We ran r2SCAN+rVV10 on the etch step (*O)Si(CH3)3 + HF(g) → (*O)SiF(CH3)2 + CH4(g) (HF replacing CH3) on TMS-capped α-cristobalite SiO₂(101) (2.4 OTMS/nm², 2.4 OH/nm²) (1.63 nm² cell) (remark: not checked against measurements) and found that its ΔE_ads before reaction (negative if bound) is -0.41 eV, its reaction energy from the separated reactants to the separated products is -1.80 eV, its overall reaction energy at the most favorable site found, separated reactants to separated products is -2.02 eV and its reaction energy with products still adsorbed, relative to the separated reactants is -1.97 eV.
We ran rev-vdW-DF2//r2SCAN+rVV10 on the reaction SiH3(g) + Cl* → SiH3Cl(g) (abstraction by a radical) at a surface Si atom on chlorine-passivated silicon (111) surface (1.15 nm² cell) (remark: not checked against measurements) and found that its ΔE_ads of the pre-reaction complex (negative when bound) is -0.17 eV, its reaction energy from separated reactants to separated products is -0.50 eV, its relative energy of the adsorbed product state before desorption (separated reactants = 0) is -0.83 eV and its energy change on desorption of the product molecule (adsorbed → gas) is 0.33 eV.
When the etch step NF3(g) → F (on 1 Ti) + F (on 2 Ti) + NF (on 1 O), which frees NOF (NF3 breaking its N-F bond) on bare TiO₂ anatase (101) (1.16 nm² cell) is calculated with HSE06-D3(BJ)//r2SCAN+rVV10 (remark: not checked against measurements), the ΔE_ads before reaction (negative if bound) is -0.35 eV and the E(product) − E(separated reactants) is -3.64 eV.
When the ligand transfer O* + CCl4 → O-CCl3* + Cl*, which hands Cl to a top Zr atom (originally bonded to 6 O) on uncovered monoclinic ZrO₂ (1̄11) (1.33 nm² cell) is calculated with RPBE//r2SCAN+rVV10 (remark: not checked against measurements), the ΔE_ads before reaction (negative if bound) is 0.35 eV.